DFT results

Formula	Symmetry	System	Theory	Formation enthalpy [eV per atom]	expt.
AgAlP2S6	C2	-	r2SCAN+D4	-0.54	-
Y4GaSe3	R-3m	ISPIN = 1	r2SCAN meta-GGA	-1.69	-
Sr3Ga4O9	P-1	-	r2SCAN meta-GGA	-2.55	-
Sr4RhPt	C2/c	-	r2SCAN meta-GGA	-0.45	-
Nb3V5	Cmmm	-	r2SCAN meta-GGA	0.03	-
LaRh2B2N	I4/mmm	-	r2SCAN meta-GGA	-1.06	-
ZnSbO2Cl	P2_1/m	-	r2SCAN+rVV10	-1.49	-
Zr54Os17	Immm	-	r2SCAN meta-GGA	-0.28	-
Ba4YbSn11O16	Pm	ISPIN = 1	r2SCANh	-1.92	-
CaLaNi2	Amm2	-	r2SCAN meta-GGA	-0.17	-
Sr3Ni2Cu4P6	Immm	-	r2SCAN+rVV10	-0.72	-
MgHgSi2P4	I-4	-	r2SCAN meta-GGA	-0.33	-
CsHg2Br5	P21/m	-	r2SCAN meta-GGA	-0.96	-
La4Bi2S9	Pnma	-	r2SCAN+rVV10	-1.84	-
Tb2NiSi	Amm2	-	r2SCAN meta-GGA	-0.66	-
Ca3Al2Si3O12	Ia-3d	-	r2SCAN meta-GGA	-3.31	formation enthalpy -6632.8 kJ/mol (grossular, 298 K, calorimetry)